Calculated properties

The (100) surface plane of In4Se3 (No. 58) (InSe2-terminated, with InSe beneath, from the bulk band edges) was studied in r2SCAN+rVV10, where its ionization potential (IP) equals 5.4 eV.

Within r²SCAN, the (010) surface plane of scrutinyite-type SnO2 (terminated by 2 O, with Sn beneath) is found to have an ESS − EV (filled surface states) of 0.36 eV and a mean in-plane tensile surface stress of 2.3 N/m.

The copper interstitial (Cu(i)) in α-GeTe was studied in r2SCAN+rVV10 with HSE06 band edges, where its (+/0) level relative to the valence band maximum equals 0.72 eV and its (+/0) level's depth below the conduction band minimum equals 0.00 eV.

Within r²SCAN, a single copper impurity atom in V8C7 (No. 212) (remark: it replaces V; with a chemical potential of -1.21 eV for the replaced atom) is found to have a heat of solution with respect to the pure elemental solute of 2.67 eV.

Within r2SCAN with HSE06 band edges, nitrogen incorporated on the sulfur sublattice (NS) in BiGa2S4 (No. 126) (at the chemical potential limit most favorable to the defect) is found to have a defect formation energy at mid-gap of 2.04 eV.

Within r²SCAN, the (010) surface plane of Sn5O2(PO4)2 (No. 2) (O-terminated, with O and 2 Sn beneath, from the bulk band edges) is found to have an ionization potential (IP) of 6.3 eV.

The (10-11) surface plane of Ti2PbC MAX phase (Ti-terminated, with C beneath and, on the other side, Pb-terminated, with Ti and C beneath) was studied in r²SCAN, where its surface energy γ̄ (mean of top and bottom surfaces) equals 1.55 J/m² and its average isotropic surface stress (positive = tensile) equals 2.6 N/m.

Within HSE, nitrogen incorporated on the oxygen sublattice (NO) in Ba2TiO4 (No. 14) (site multiplicity 4, Wyckoff letter e, coordinates 0.28 0.01 0.57) (remark: further charges may be stable) is found to have a (3+/2+) level relative to the valence band maximum of 1.47 eV, a (3+/2+) level's depth below the conduction band minimum of 4.30 eV, a (2+/+) level relative to the valence band maximum of 1.68 eV, a (2+/+) level's depth below the conduction band minimum of 4.08 eV, a (+/0) level relative to the valence band maximum of 2.47 eV and a (+/0) level's depth below the conduction band minimum of 3.29 eV.

A copper vacancy (VCu) in sulvanite-type Cu3NbS4 was studied in r2SCAN with HSE06 band edges, where its (0/-) level relative to the valence band maximum equals 0.18 eV and its (0/-) level's depth below the conduction band minimum equals 2.44 eV.

Within HSE, the (101) surface of MgZnO2 (I-42d) (ending in half a plane of O over Mg, O and Zn, from the bulk band edges) is found to have an ionization potential (IP) of 7.0 eV.

Within r2SCAN+rVV10, MnCrS4 (No. 10) is found to have a Mn–S nearest-neighbor distance of 2.34 Å and a Cr–S nearest-neighbor distance of 2.36 Å.

Within r²SCAN, a neutral cobalt vacancy (VCo) in alpha-Co2Si (4c site (0.17, 0.25, 0.56), under Co-rich conditions) is found to have an unrelaxed defect formation energy of 1.34 eV and a change in net magnetisation of -1.1 μ_B.

Within r2SCAN with HSE06 band edges, a selenium-on-zinc antisite (SeZn) in ordered ZnSe0.8S0.2 (No. 160) (site 3a: 0 0 0.6) is found to have a (2+/+) level relative to the valence band maximum of 0.20 eV, a (2+/+) level's depth below the conduction band minimum of 2.25 eV, a (+/0) level relative to the valence band maximum of 0.60 eV, a (+/0) level's depth below the conduction band minimum of 1.85 eV, a (0/2-) level relative to the valence band maximum of 1.79 eV and a (0/2-) level's depth below the conduction band minimum of 0.66 eV.

Within r2SCAN with HSE06 band edges, an oxygen vacancy (VO) in RbHSO4 (No. 7) (site 2a: 0.5 0.19 0.08) (remark: further charges may be stable) is found to have a (2+/+) level relative to the valence band maximum of 0.95 eV, a (2+/+) level's depth below the conduction band minimum of 6.42 eV, a (+/0) level relative to the valence band maximum of 1.59 eV and a (+/0) level's depth below the conduction band minimum of 5.78 eV.

The (121) surface of GdScO3 (Pnma) (ending in O over 2 O, O and O) was studied in r²SCAN, where its surface formation energy equals 1.4 J/m².

Within CCSD(T) embedded in RPA+, interstitial oxygen diffusion in β-Si3N4 (2- charge state) (remark: this method missed its lab check) is found to have a barrier height for migration in the [0 0 1] direction of 0.51 eV.

Hf on Al's site next to interstitial N in wurtzite AlN (P63mc) was studied in r²SCAN, where its (2+/+) level relative to the valence band maximum equals 0.24 eV, its (+/0) level relative to the valence band maximum equals 1.30 eV and its (0/2-) level relative to the valence band maximum equals 3.75 eV.

pyrite-type PdF2 was studied in r²SCAN, where its energy above the convex hull equals 0.0 meV per atom, its E_coh equals 3.37 eV/atom and its ρ equals 6.33 g/cm^3. Measurements on PdF2 (phase not stated) find a cohesive energy of 3.46 eV per atom (heats of formation). Measurements on PdF2 (tetragonal, P42/mnm) find a density of 5.8 g/cm³.

A zirconium interstitial (Zr(i)) in ordered Hf0.75Zr0.25O2 (No. 2) (at the chemical potential limit most favorable to the defect) was studied in r2SCAN with HSE06 band edges (remark: further charges may be stable), where its defect formation energy at mid-gap equals 1.17 eV.

Within DD-RSH-CAM, gold incorporated on the tantalum sublattice (AuTa) in B-Ta2O5 (No. 15) is found to have a (2-/3-) level relative to the valence band maximum of 3.44 eV, a (2-/3-) level's depth below the conduction band minimum of 2.26 eV, a (3-/4-) level relative to the valence band maximum of 3.98 eV and a (3-/4-) level's depth below the conduction band minimum of 1.73 eV.

Within r²SCAN, Co migration by the interstitial mechanism in HfO2 (Pca21) (polar orthorhombic, charge 0, unpaired electrons: 1) is found to have a ΔEm ([0 0 1] direction) of 1.56 eV, a two-dimensional migration barrier ΔEm in the (0 1 0) plane (upper limit) of 1.95 eV and an Em (3D, upper bound) of 3.02 eV.

Within r²SCAN, dilute boron incorporated on the silicon sublattice (BSi) in CaPdSi (No. 14) is found to have a solution energy at the solubility limit of 1.36 eV and a volume change ΔV of -1.8 Å³ per solute atom.

BiInSn2Se5 (No. 36) was studied in r2SCAN+rVV10, where its exfoliation energy per unit area equals 44.2 meV/Å^2, its exfoliation energy per atom equals 134 meV per atom and its rigid-layer exfoliation energy equals 54.5 meV/Å^2.

The (100) surface plane of IrSb2 (No. 14) (Sb-terminated, with Ir beneath) was studied in r²SCAN, where its displacement of surface antimony atoms away from the middle of the slab equals -0.14 Å.